When HfMoN2 (space group P-6m2) is calculated with WC, the mean density of states in a window of roughly ±0.2 eV centred on EF is 0.286 states/eV per atom and the ⟨vF⟩ is 2.353 10⁵ m/s.
We ran RPBE on AuCuSn2 (space group Pmma) and found that its mean density of states in a window of roughly ±0.2 eV centred on EF is 0.372 states/eV per atom.
We ran r2SCAN+rVV10 on HfSi4C3Ge2 (space group R3m) and found that its mean density of states in a window of roughly ±0.2 eV centred on EF is 0.234 states/eV per atom.
We ran PBEsol on ω-elemental tantalum and found that its mean density of states in a window of roughly ±0.2 eV centred on EF is 1.040 states/eV per atom, its ⟨vF⟩ is 4.587 10⁵ m/s, its stiffness matrix element C11 is 301.2 GPa, its stiffness matrix element C12 is 187.3 GPa, its stiffness matrix element C13 is 89.74 GPa and its stiffness matrix element C33 is 449.6 GPa.
When D023 zirconium trialuminide is calculated with PBE, the mean density of states in a window of roughly ±0.2 eV centred on EF is 0.272 states/eV per atom.
When GeSiCSn (space group Pmm2) is calculated with PBEsol, the mean density of states in a window of roughly ±0.2 eV centred on EF is 0.287 states/eV per atom and the ⟨vF⟩ is 7.952 10⁵ m/s.
We ran SCAN on Fe2CoPd (space group P4/mmm) (uniaxial [001] strain of -3.6%) and found that its mean density of states in a window of roughly ±0.2 eV centred on EF is 0.456 states/eV per atom, its ⟨vF⟩ is 4.575 10⁵ m/s, its spin polarisation in the vicinity of the Fermi level is -48.11 % and its maximum atom-resolved spin moment is 3.070 Bohr magnetons.
When CoNiSi (space group F-43m) (on the lattice of PtNiSi) is calculated with PBE, the mean density of states in a window of roughly ±0.2 eV centred on EF is 1.684 states/eV per atom, the ⟨vF⟩ is 1.830 10⁵ m/s, the spin polarisation in the vicinity of the Fermi level is -69.99 % and the maximum atom-resolved spin moment is 1.702 Bohr magnetons.
We ran PBE on elemental manganese (Mn) (space group Im-3m) (remark: not the ground state) and found that its mean density of states in a window of roughly ±0.2 eV centred on EF is 2.043 states/eV per atom, its ⟨vF⟩ is 2.601 10⁵ m/s, its spin polarisation in the vicinity of the Fermi level is 55.13 %, its VRH shear modulus G is 53.85 GPa, its aggregate Young's modulus Y (VRH) is 150.5 GPa and its stiffness matrix element C11 is 255.1 GPa. When Mn (I-43m) is measured, the shear modulus is 79.43 GPa and the Young's modulus is 197.7 GPa (polycrystal, 298 K).
When Li2MgPb (space group Fm-3m) is calculated with PBEsol, the mean density of states in a window of roughly ±0.2 eV centred on EF is 0.251 states/eV per atom and the ⟨vF⟩ is 8.592 10⁵ m/s.
We ran r2SCAN+D3(BJ) on TbAl4 (space group Imma) ((001)-plane biaxial strain: -3%) and found that its mean density of states in a window of roughly ±0.2 eV centred on EF is 0.556 states/eV per atom, its spin polarisation in the vicinity of the Fermi level is -56.05 % and its maximum atom-resolved spin moment is 6.060 Bohr magnetons.
We ran PBE on PtIr3SiGe3 (space group Pm) and found that its mean density of states in a window of roughly ±0.2 eV centred on EF is 0.331 states/eV per atom.